First-principles data

Q: What does r2SCAN+rVV10 give for a two-dimensional (2D) nanosheet of ScSb$_3$Te$_6$ (remark: doubtful: it includes the strain energy of another functional's geometry)?
A: The mixing energy relative to isostructural Sc$_2$Te$_3$ and Sb$_2$Te$_3$ sheets is -4.264 meV atom⁻¹.

Task: estimate the WC result for a two-dimensional (2D) nanosheet of Sc$_3$SbTe$_6$ (remark: doubtful: it includes the strain energy of another functional's geometry).
Answer: mixing energy relative to isostructural Sc$_2$Te$_3$ and Sb$_2$Te$_3$ sheets -3.670 meV atom⁻¹